## (30-31)-oriented hexagonal silver gold antimonide Ag<sub>3</sub>Au<sub>2</sub>Sb surface [P-62m, #189]
r²SCAN+rVV10 results
surface energy: 0.80 J m⁻²

## orthorhombic Bi<sub>2</sub>O<sub>2</sub>S [Pnnm, #58]
r²SCAN+rVV10 results
average volume per atom: 17.6 Å³ per atom

## (110)-oriented tetragonal copper mercury aluminum telluride CuHg<sub>2</sub>AlTe<sub>4</sub> surface [I-42m, #121]
DFT (r2SCAN) results
surface energy: 0.27 J m⁻²

## RbAuH3 [I4/mmm]
r²SCAN+rVV10 results
ΔH<sub>f</sub>: -0.24 eV per atom

## monoclinic potassium sodium lithium silicide K<sub>5</sub>Na<sub>2</sub>LiSi<sub>8</sub> [P2<sub>1</sub>, #4]
DFT (r2SCAN) results
magnetization M: 0.00 μ_B/atom

## cubic strontium lanthanum oxide Sr<sub>3</sub>LaO<sub>4</sub> [Pm-3m, #221], wavelength: 555, thickness: 200
DFT (PBEsol) results
lowest plasma energy E<sub>p</sub> over electric-field directions: 3.78 eV
median-to-maximum ratio of the plasma frequencies along the three principal axes: 1
spectral width of the transparent region above the lowest plasmon frequency: 0.23 eV
reflectance R at λ = 555 nm: 6 %
LSPR quality factor −ε′/ε″ (λ = 555 nm): 0.00
CIELAB lightness: 30

## orthorhombic manganese palladium oxide MnPdO<sub>4</sub> [P2<sub>1</sub>2<sub>1</sub>2, #18], wavelength: 193
HSE06 with independent particles results
absorption coefficient α at λ = 193 nm from the HSE06 band structure: 142.80 per μm
HSE06 high-frequency dielectric constant in the independent-particle approximation: 8.35

## monoclinic GaGeN<sub>3</sub>Zn [P2<sub>1</sub>, #4], temperature: 300
Boltzmann equation in the hybrid HSE06 results
average lattice thermal conductivity at 300 K from the Boltzmann transport equation (HSE06): 77.23 W m⁻¹ K⁻¹
phonon thermal conductivity κ<sub>ph</sub> at 300 K in the direction of poorest heat conduction, calculated with HSE06: 74.3 W m⁻¹ K⁻¹
κ<sub>L</sub>,max/κ<sub>L</sub>,min at 300 K (HSE06, BTE): 1.10
average phonon broadening relative to mode frequency at 300 K from the BTE with the HSE06 hybrid functional: 0.52 %
off-diagonal share of the lattice thermal conductivity at 300 K in an HSE06 BTE calculation: 0.51 %

## half-Heusler PtSbSc
hybrid DFT (HSE06) results
average volume per atom: 21.2 Å³ per atom

## Rb2TiIr2WO12 [Cm]
DFT (r2SCAN) results
magnetization M: 0.00 μ_B/atom

## triclinic bismuth tantalum oxide Bi<sub>7</sub>TaO<sub>16</sub> [P-1, #2]
DFT (r2SCAN) results
mass density: 9.27 g/cc
E<sub>compound</sub> − E<sub>competing</sub> phases: 9 meV atom⁻¹
energy of cohesion: 4.31 eV per atom

## rhombohedral HLi<sub>7</sub>N<sub>2</sub> [R-3m, #166]
BSE on r²SCAN results
linear dichroism in N K-edge XAS: 2.33 Mb
energy of the first N K-edge peak below the conduction band minimum (BSE): -0.4 eV

## orthorhombic titanium molybdenum silicide TiMoSi<sub>4</sub> [Cccm, #66]
DFT (PBEsol) results
ΔH<sub>f</sub>: -0.56 eV per atom

## cubic NpMn<sub>2</sub> intermetallic [Fd-3m, #227]
DFT (r2SCAN) results
K<sub>0</sub>: 67 GPa

## Cs2MgGeTe4 [I-42m], (211) surface
r²SCAN+rVV10 results
surface energy: 0.34 J m⁻²

## tetragonal GePaSb [P4/nmm, #129]
DFT (PBEsol) results
ΔH<sub>f</sub>: -0.45 eV per atom